Crystal & Space group & Case & Theory & Remark & Result \\
\hline
near-interface Zn_Al in an a-Al$_{2}$O$_{3}$/a-InGaZn$_{4}$O$_{7}$ stack & - & 1.9 Å into the amorphous Al2O3 from interface 2, at a site bonded to 5 O, Fermi level at the VBM of amorphous InGaZn4O7, against hcp Zn and fcc Al & r²SCAN & one site in one model; not checked against measurements & formation energy for a defect charge of +1 5.95 eV \\
wurtzite AlN co-doped with Ca (8.33% of cation sites) and Zr (8.33% of cation sites) & - & (0001) film at +3% biaxial strain, one quasi-random Al40Ca4Zr4N48 cell, uniform polarization reversal through the layered hexagonal structure & HSE06 on r2SCAN+rVV10 geometries & not checked against measurements & switching barrier E$_{b}$ 179.5 meV per formula unit \\
amorphous In-Ga oxide (In:Ga = 3:1) & - & O atom (bonded to 3 In and 1 Ga at 1.89 to 2.41 Å), defect-free, quenched sample 8 & LAK on r2SCAN geometries & such values missed their lab check; a learned potential made the glass & ¹⁷O quadrupolar coupling constant C_Q -2.24 MHz \\
Al$_{3}$Cu$_{2}$ & P-3m1, #164 & N at a vacancy of Cu near Cu on Al's site, replacing one 2d Al atom & PBEsol + defect scattering theory & not checked against measurements & orientationally averaged specific residual resistivity (dilute limit) 35.1 μΩ cm per at.% \\